According to HSE12s, GaZn₇Ag₃Sr₃ in #1 (dopants far apart) has a DOS near E_F (about ±0.4 eV) of 0.382 states/eV per atom.
According to LDA, a neutral native N interstitial in Sc₈CN₃S₃ in #166 (30-site supercell) has a DOS near E_F (about ±0.4 eV) of 0.315 states/eV per atom.
According to r2SCAN+rVV10, Al₅Ag₄Ca₂ in #69 has a DOS near E_F (about ±0.4 eV) of 0.292 states/eV per atom.
According to HSE06, a Cu substitutional on Au in Ag₃Au₂La₃ in #157 (1 out of 6) has a DOS near E_F (about ±0.4 eV) of 0.619 states/eV per atom.
At the r2SCAN level, a neutral Si antisite on the Rh site in RhNbSi in #62 (24-site supercell) shows a DOS near E_F (about ±0.4 eV) of 0.443 states/eV per atom.
At the r2SCAN level, a Fe substitutional on Ni (4-fold site) in Ga₄Ni₃RhY₂ in #21 (1 out of 9) shows a DOS near E_F (about ±0.4 eV) of 0.584 states/eV per atom, a near-E_F spin polarization of -2.26 %, a total magnetization of the cell of 2.409 μ_B and a maximum site-projected spin moment of 2.897 μ_B.
According to PBEsol, VNb₂TaZr₂N₂ in #107 has a DOS near E_F (about ±0.4 eV) of 0.752 states/eV per atom and a ΔE_mix vs. P4mm ZrTaNbN and P4mm ZrNbVN of 14.18 meV atom⁻¹.
According to r2SCAN-L, Rh₂SrP₂ in #139 has a DOS near E_F (about ±0.4 eV) of 0.684 states/eV per atom.
According to HSE06, an Ag substitutional on Pt in Sn₄PdPt in #123 (1 out of 4) has a DOS near E_F (about ±0.4 eV) of 0.320 states/eV per atom.
According to BLYP, an Ag substitutional on Ni in NiIr₂Zr in #123 (1 out of 8) has a DOS near E_F (about ±0.4 eV) of 0.799 states/eV per atom.
According to PBEsol, a neutral native Zn interstitial in ZnPdSr₂ in #160 (28-site supercell) has a DOS near E_F (about ±0.4 eV) of 0.633 states/eV per atom.
According to r2SCAN+SOC, Zn₈Ni₄La in #12 has a DOS near E_F (about ±0.4 eV) of 0.540 states/eV per atom.
According to PBEsol, a Sn substitutional on Si in Mo₄W₂C₅Si in #156 (1 out of 4) has a DOS near E_F (about ±0.4 eV) of 0.404 states/eV per atom.
At the r2SCAN level, a neutral Ge-site vacancy (site 9 of 11) in ordered Sn₀.₂₅Ge₀.₆₈₇₅Si₀.₀₆₂₅ in #156 (48-site supercell) (remark: doubtful: a label or description may not fit the structure that was computed) shows a DOS near E_F (about ±0.4 eV) of 0.150 states/eV per atom.
At the HSE06 level, a Li substitutional on Ga in GaIr₂Ca₃ in #167 (1 out of 4) shows a DOS near E_F (about ±0.4 eV) of 0.391 states/eV per atom.
At the LAK level, a neutral In vacancy in Zr3InN in Cmcm (30-atom cell) shows a DOS near E_F (about ±0.4 eV) of 0.556 states/eV per atom.